Calculated properties

formula, space group, system, method, E_vac − E_VBM [eV], experimental value
Zn3Pb2SiCl18, -, two-dimensional (2D) nanosheet, LDA, 7.78, -
(110) rutile-type silica surface, -, 9.0 Å film, GGA-PBE, 7.73, SiO2 (amorphous): ionisation energy = 9.4 eV
(001) magnesium oxide surface, -, 17.0 Å film, r²SCAN, 5.48, MgO (Fm-3m): ionisation energy = 6.7 eV (MIES)
(11-20) α-aluminum hydride surface, -, 11.2 Å film, PBE0@PBE, 7.66, -
CdI2-type hafnium diselenide, -, "two-dimensional (2D) nanosheet, 2 layers", HSE06@PBE, 5.88, -
(10-10) hexagonal antiperovskite Ba3NBi surface, -, 6.7 Å film, GGA-PBE, 3.09, -
α-molybdenum trioxide, Pnma, "two-dimensional (2D) nanosheet, 1 layer", vdW-DF2, 8.64, MoO3 (Pnma): ionisation energy = 9.5 eV
InGaBP3, P3m1, "(11-20) surface, 7.5 Å film", PW91, 5.08, -
(11-20) ordered Zn0.5Hg0.5S0.5Se0.5 surface, R3m, 8.1 Å film, PW91, 5.75, -
(11-20) InGaAsBi surface, R3m, 11.0 Å film, r²SCAN, 4.55, -
(110) ordered Mg0.2Zn0.8O surface, I4/mmm, 8.5 Å film, r²SCAN, 5.08, -
(100) monoclinic gallium oxide surface, -, 17.9 Å film, LDA, 7.32, -